Simulation summary

Calculations on the reaction Mo((CH3)3CN)2(N(CH3)2)2* → Mo((CH3)3CN)2(CH3NCH2)(N(CH3)2)* + H* on Mo(110) precovered with 9.1 NH per nm² (1.75 nm² cell) with optB88-vdW//rev-vdW-DF2 (remark: the same calculation in rev-vdW-DF2 missed its lab check on clean surfaces' barriers; the layer rearranges into a higher form than its reference, and a lower one may exist) yield an energy of the activated complex relative to the reactant in the gas phase of -0.24 eV.

With rev-vdW-DF2, we obtain for the splitting of surface-bound C2H2 into 2 surface-bound CH fragments on rhodium(111) with a pre-existing boron coverage of 23.8 atoms per nm² (surface cell area 1.01 nm²) (remark: this method missed its lab check on clean surfaces' barriers; the layer has a lower arrangement that the search missed; the surface itself rearranges; counts from the reactant's rearranged layer; the top may be too high, as its layer is in a higher form than the reactant's) an energy of the activated complex relative to the reactant in the gas phase of -2.42 eV.

Calculations on the reaction SiH2Cl2* → SiHCl2* + H* on Ni/Si-terminated NiSi(111) with RPBE//rev-vdW-DF2 yield an energy of the activated complex relative to the reactant in the gas phase of 0.48 eV.

Calculations on the reaction AlH2(Me-amd)* → AlH(Me-amd)* + H* on Ir(111) (Me-amd: N,N'-dimethylacetamidinate) with optB88-vdW//rev-vdW-DF2 (remark: the same calculation in rev-vdW-DF2 missed its lab check) yield an energy of the activated complex relative to the reactant in the gas phase of -3.93 eV.

With RPBE//rev-vdW-DF2, we obtain for the reaction Ru(EtCp)(dmpd)* → Ru(dmpd)* + (EtCp)* on Ru(0001) precovered with 3.8 NH per nm² (1.59 nm² cell, dmpd: 2,4-dimethylpentadienyl) (remark: any barrier to entering the layer is left out; the saddle is mainly another motion than the bond's breaking) an energy of the activated complex relative to the reactant in the gas phase of 2.48 eV.

With optB88-vdW//rev-vdW-DF2, we obtain for TiBr4* → TiBr3* + Br* on Si-terminated C54-TiSi2(111) with 17.6 Ti/nm² preadsorbed (surface cell area 1.36 nm²) (remark: the same calculation in rev-vdW-DF2 missed its lab check on clean surfaces' barriers) an energy of the activated complex relative to the reactant in the gas phase of -5.90 eV.

With RPBE//rev-vdW-DF2, we obtain for the elementary step Nb(CH3)3Cl2* + * → Nb(CH3)3Cl* + Cl* on NbSi2(10-12) with Si termination (remark: the barrier may be too low, as DFT didn't follow the whole path) an energy of the activated complex relative to the reactant in the gas phase of 0.60 eV.

With rev-vdW-DF2, we obtain for O transfer to the surface (MoO2Cl2* → MoOCl2* + O*) on the Si-terminated (112) slab of tetragonal MoSi2 with a preadsorbed H layer of 7.3 atoms nm⁻² (surface cell area 1.24 nm²) (remark: this method missed its lab check on clean surfaces' barriers; the surface itself rearranges; the layer rearranges into a higher form than its reference, and a lower one may exist) an energy of the activated complex relative to the reactant in the gas phase of -2.23 eV.